crystal & symmetry & system & method & remark & result \\
\hline
hafnium orthosilicate & I4_1/amd & Gd atom occupying a Hf lattice site & DD-RSH-CAM & a lower state may be missing; a charge may not be stable; the carriers may be the host's own; this method missed its lab check; 4f levels left out & trap level Et − Ev (0/+) 1.31 eV; trap depth Ec − Et (0/+) 7.59 eV \\
gaseous Si(tBu)F3 & - & name: (tert-butyl)trifluorosilane & binary-encounter-Bethe (BEB) theory on G0W0 levels//ωB97X-D3(BJ) & not checked against measurements & σ_ion (total, electron impact, 12 eV) 0.0636 Å²; σ_ion (total, electron impact, 15 eV) 0.879 Å²; σ_ion (total, electron impact, 20 eV) 3.90 Å²; σ_ion (total, electron impact, 30 eV) 9.39 Å²; σ_ion (total, electron impact, 50 eV) 14.5 Å²; σ_ion (total, electron impact, 70 eV) 16.1 Å² \\
wet-etch step in which HF in water breaks the Si-O bond of the SiO2 cluster model Si(OSiH3)2(OH)-OH & - & associative attack at 1 molar etchant, with 3 more water molecules included explicitly & LC-ωPBE-D3(BJ)/SMD//B3LYP-D4 & this method missed its lab check & free energy of the second transition state (3 hydrogen transfers) with respect to the isolated reactants at 25 °C 51.1 kJ mol⁻¹; Gibbs energy ΔG at 25 °C of the third intermediate (an adduct) referenced to infinitely separated reactants 26.5 kJ mol⁻¹ \\
3C-SiC (F-43m) with S on 1.56% of the Si sites (7.6×10²⁰ cm⁻³) & - & periodic array of neutral dopants, at the undoped r2SCAN lattice, site symmetry -43m, no spin-orbit coupling & HSE06 on r²SCAN geometries & this method missed its lab check; another form is close in energy, and other methods may prefer it & Fermi level with the valence band maximum set to zero 2.740 eV; optical effective mass of electrons m*_opt 0.374 m0; unscreened plasma energy ħω_p 2.36 eV \\
Si–Si bond oxidation in Si(SiH3)(OH)2-SiH3 (Si cluster model) by aqueous HO2⁻ & - & etchant conc. 1 M, multistep oxidation, 0 extra explicit H2O & ωB97M-V/C-PCM//B3LYP-D4 & this method missed its lab check; the change with temperature is unreliable; with so few waters the barrier may be far off & log10 of the per-bond transition state theory rate in s⁻¹ at 80 °C in 1 M etchant 9.2 \\
In-Ga-O in the amorphous phase (In:Ga at. ratio 1:2) & - & O atom (bonded to 3 Ga; 3.43 Å from the defect) at an O vacancy holding one H (charge -1; as H on metal; the missing O was bonded to 1 In and 3 Ga; nearest metals Ga at 1.7 Å, Ga at 1.9 Å, Ga at 2.2 Å, In at 2.5 Å and Ga at 3.4 Å) & LAK on r²SCAN geometries & such values missed their lab check; a learned potential made the glass; it may ionize in a larger cell; metals trap two of the electrons, and in HSE06 such forms are almost never as stable as charge +1 & ¹⁷O quadrupolar coupling constant C_Q 3.85 MHz \\
slab model of the tetragonal HfO2 (101) surface (P42/nmc, free-standing, 6 cation layers) & - & indexed with a = 3.6 Å, b = 3.6 Å, c = 5.2 Å, clean slab, 2 Hf replaced by Lu in the middle layers, with 1 O vacancy, per 45 Å² cell & one-shot HSE06 on r²SCAN+rVV10 orbitals and geometries & not checked against measurements; includes the doped film's leaving its phase; the k-mesh can miss a band edge; 4f levels left out & χ (face with higher E_vac) 2.75 eV \\
zinc-blende gallium(III) phosphide & F-43m & complex formed by a N atom occupying a P lattice site and a Ga vacancy, charge -1, spin 1, about C3v symmetry, nucleus: N with 3 Ga at 1.91 Å, part of the defect, 4.12 Å from the atom with the most spin & r²SCAN on HSE06 geometries & in a test radical the isotropic part was over 25% off the all-electron value & ¹⁴N Fermi contact hyperfine constant -0.18 MHz; axial part b of the ¹⁴N hyperfine interaction (A∥ = a_iso + 2b) -0.02 MHz \\
HfN & Fm-3m & V on Hf's site & optB86b-vdW on r²SCAN geometries & not checked against measurements & solution energy of V relative to bulk V and bulk Hf 1.65 eV \\
amorphous Ga2O3 & - & O atom (bonded to 3 Ga at 1.91 to 1.94 Å), defect-free, quenched sample 5 & LAK on r²SCAN geometries & such values missed their lab check; a learned potential made the glass & ¹⁷O quadrupolar coupling constant C_Q 5.46 MHz \\
the reaction Al(EtCp)Cl* → Al(EtCp)* + Cl* on Al-terminated NiAl(100) & - & - & RPBE//rev-vdW-DF2 & this method puts whole depositions too far uphill; an adsorbate's ring lies on the surface, and has nearly left its metal & reaction energy E_rxn, non-interacting separate adsorbates -0.16 eV \\
the aqueous cleavage of the Si-N bond of SiH3-NHSiH3 (a cluster model of hydrogen-rich nitride or polysilazane) by F⁻ & - & 3 further explicit waters, etchant at 1 mol/L, associative path & r²SCAN-D4/SMD//B3LYP-D4 & this method missed its lab check; the change with temperature is unreliable; rough, as its top isn't a saddle; ωB97M-V's Si-N barriers are far below those from measured etch rates & log10 of the per-bond transition state theory rate in s⁻¹ at 80 °C in 1 M etchant 0.7 \\
the gas-phase protolysis Si(CH3)(OCH3)3 + CH3OH → Si(OCH3)4 + CH4 & - & - & ωB97M-V//ωB97X-D3(BJ) & this method missed its lab check on activation energies & singlet TS enthalpy relative to isolated reactants (T = 298 K) 157.6 kJ mol⁻¹ \\
Ta at the Σ5 (001) twist grain boundary in fcc Ir & - & one solute atom per 0.74 nm² & RPBE & only its sign in r2SCAN was checked against measurements & Rice-Wang embrittlement energy per solute atom, signed negative for embrittlers and positive for cohesion enhancers, solute at its lowest-energy site on either fracture surface -0.13 eV \\
one Nb atom on a substrate-free 1H-MoSe2 single layer with an isolated Se vacancy in the upper atomic plane of Se & - & in its adsorbed configuration, reached from the upper face & r²SCAN+rVV10 & this method missed its lab check & height above the mid-plane of the sheet 1.93 Å \\
cubic zinc telluride & - & vanadium atom occupying a Zn lattice site & r²SCAN+rVV10 with HSE06 band edges & a further charge may be stable; this method missed its lab check & most positive stable charge 1 e; minimum stable charge state -1 e \\
monoclinic ZrO2 & P21/c & Nb on Zr's site next to a vacancy of O, charge -2, spin 1/2, on the O site with 4 Zr at a mean 2.21 Å, about C1 symmetry, nucleus: Zr with 6 O at 2.08 to 2.26 Å, 3.2 Å from the atom with the most spin & DD-PBE0 on HSE06 geometries & hardly checked against measurements for such a metal; the isotropic part lacks core polarization & axial hyperfine parameter b of ⁹¹Zr (defined by A∥ = a + 2b) 1.50 MHz \\
CoF2(110) surface & - & reaction Co* + F* + CH4(g) → Co(CH3)* + HF(g) at a top Co atom (originally bonded to 5 F), 1.25 nm^2 surface supercell & RPBE//r²SCAN+rVV10 & not checked against measurements; its electronic state is in doubt & ligand-uptake reaction energy 2.10 eV \\
H_i at the Si3N4/GaN interface for both polarities of GaN & - & 2.5 Å into the GaN from interface 2, the N face, (000-1), of GaN against Si3N4, bonded to 1 N at charge +1, bonded to 2 Ga at charge -1, Fermi level at the VBM of GaN, against H2 molecules & HISS & one site in one model; the H stays a proton, with its electrons on the stack's own atoms; not checked against measurements & E_f (q = 0) 1.64 eV \\
aqueous cleavage of the Ge-O bond of Ge(GeH3)3-OH (a cluster model of germanium) by F⁻ & - & associative alternative to the lowest reaction path identified, at 1 M etchant with 3 more explicit waters & ωB97M-V/SMD//B3LYP-D4 & this method missed its lab check; rough, as a constrained structure stands in for a saddle & Gibbs free energy of activation ΔG‡ at 25 °C for the greatest climb from the reactants or any previously reached minimum 85.4 kJ mol⁻¹ \\
baddeleyite-type hafnia & - & complex formed by an Y atom occupying a Hf lattice site and a H interstitial, lowest-energy structure taken separately for each charge & r2SCAN & not checked against measurements & relaxation volume of the defect with charge 0 7.0 Å^3; formation energy sensitivity to equibiaxial tensile strain in the (001) plane for the defect with charge 0, ∂E_form/∂ε -169 meV/%; formation energy change per unit tensile strain under [100] uniaxial stress, defect charge 0 -49 meV/% \\
amorphous Ga-Zn oxide (Ga:Zn = 5:1) & - & O atom (bonded to 2 Ga and 1 Zn; 3.27 Å from the defect) at an O vacancy (charge +2; the missing O was bonded to 3 Ga; nearest metals Ga at 2.6 Å, Ga at 2.7 Å, Ga at 2.8 Å, Ga at 3.0 Å and Ga at 3.4 Å) & HSE06 on r²SCAN geometries & such values missed their lab check; a learned potential made the glass; the sign means little, as η is near 1 & ¹⁷O quadrupolar coupling constant C_Q -5.78 MHz \\
wurtzite gallium(III) nitride & P6_3mc & complex formed by a B atom occupying a Ga lattice site and a Sc atom occupying a Ga lattice site, lowest-energy structure taken separately for each charge & r2SCAN & not checked against measurements & lowest eigenvalue of the elastic dipole tensor in charge state +1, with the Fermi level at the VBM (positive for lattice expansion) -6.9 eV; middle of the three eigenvalues of the elastic dipole P, charge state q = +1, Fermi level pinned at the VBM, P > 0 for expansion -3.2 eV; most positive principal value of the elastic dipole tensor for charge state +1, Fermi level pinned at the VBM (positive for an expansive defect) 7.8 eV \\
gaseous SiH(NH2) & - & name: amidohydridosilicon & binary-encounter-Bethe (BEB) theory on G0W0 levels//ωB97X-D3(BJ) & not checked against measurements & σ_ion (total, electron impact, 70 eV) 7.00 Å²; σ_ion (total, electron impact, 100 eV) 6.55 Å²; σ_ion (total, electron impact, 200 eV) 4.94 Å²; σ_ion (total, electron impact, 500 eV) 2.79 Å²; σ_ion (total, electron impact, 1000 eV) 1.67 Å² \\
In-Zn-O in the amorphous phase (In:Zn at. ratio 1:5) & - & In atom (bonded to 5 O; 2.72 Å from the defect) at two interstitial H from a split H2 (charge 0; as one H on metal and a hydroxyl; the metals nearest to either H are Zn at 1.6 Å, Zn at 2.4 Å, Zn at 2.5 Å, In at 2.6 Å and In at 2.7 Å) & r2SCAN & such values missed their lab check, which had only other elements; a learned potential made the glass; includes a lasting rearrangement of the glass & ¹¹⁵In quadrupolar coupling constant C_Q -147 MHz; ηQ 0.53 \\
reaction Ni(iPr-dad)* → Ni* + iPr-dad* on Ni/Si-terminated NiSi(111) & - & iPr-dad: 1,4-diisopropyl-1,4-diazabutadiene & RPBE//rev-vdW-DF2 & the saddle has no imaginary mode on a rigid slab & barrier height from the adsorbed reactant to the transition state 1.01 eV \\
elementary step MoOBr* → MoBr* + O* on β-Mo2N(001) (Mo/N termination) & - & - & rev-vdW-DF2 & - & stretched Mo-O bond length in the TS geometry (bond breaking) 3.12 Å; absolute value of the transition-state imaginary frequency, frozen slab 30 cm^-1; net Bader charge of the adsorbate at the transition state -0.87 e; change in forward activation energy on including zero-point energy -0.02 eV \\
ZB indium(III) phosphide & - & complex formed by a N atom occupying a P lattice site and an In vacancy, charge -2, spin 1/2, about Cs symmetry, nucleus: P with 3 In at 2.55 to 2.56 Å, with the most spin & r²SCAN on HSE06 geometries & the isotropic part lacks core polarization & isotropic component of the phosphorus-31 hyperfine tensor 381 MHz; ³¹P dipolar HFC A_dip (A∥ = A_iso + 2A_dip) 226 MHz \\
boron nitride & F-43m & Bi atom occupying a B lattice site & DD-RSH-CAM & not converged with the cell's size & zero-phonon energy for hole capture at a centre of charge +1 3.30 eV; E_rel (h⁺ capture at q = +1) 0.61 eV; mean phonon energy Eph for capture of a hole by the +1 charge state 131 meV; lower limit on the Huang–Rhys factor for hole capture by a center of charge +1 4.7; classical barrier height Eb for nonradiative h⁺ capture at q = +1 2.96 eV; peak photon energy emitted if hole capture by the +1 charge state is radiative 2.69 eV \\
Ga-Zn-O in the amorphous phase (Ga:Zn at. ratio 1:1) & - & O atom (bonded to 2 Ga and 1 Zn; 2.66 Å from the defect) at an O vacancy holding two H (charge +2; as one H on metal and a hydroxyl; the missing O was bonded to 2 Ga and 1 Zn; nearest metals Ga at 1.7 Å, Ga at 1.9 Å, Zn at 2.3 Å, Zn at 2.7 Å and Ga at 3.4 Å) & r2SCAN & not checked against measurements; a learned potential made the glass; without the cell's charged background, about 0.2 eV higher per unit of positive charge; with the core hole its sign may differ & O 1s binding energy shift in the initial-state approximation, relative to the O mean in the pristine film 0.33 eV; ΔEB(O 1s, initial state) with respect to the same site in the defect-free cell 0.26 eV \\
the reaction Si3H8* → SiH3SiHSiH3* + H* on Si-terminated PtSi(011) (axes b < a < c) precovered with 5.1 F per nm² & - & 1.58 nm² cell & harmonic transition-state theory on r²SCAN+rVV10//rev-vdW-DF2 & the same calculation in rev-vdW-DF2 missed its lab check on clean surfaces' barriers; it may split as it lands & log10 of the forward rate constant in s⁻¹ at 200 °C 8.5; log10 of the forward rate constant in s⁻¹ at 300 °C 9.1; log10 of the forward rate constant in s⁻¹ at 400 °C 9.6 \\
gaseous OsC8H7O2 in the saturated vapor over solid Os2(C5H4Me)2(CO)4 & - & molecular solid, space group: P21/c, formula units per primitive cell: 2, packing: hypothetical, from the Ru analog & r²SCAN+rVV10//rev-vdW-DF2 & the same calculation in rev-vdW-DF2 missed its lab check on differences between like compounds; melting and decomposition are ignored & mole fraction at the temperature giving a vapor pressure of 1 Torr 5.4e-06 \\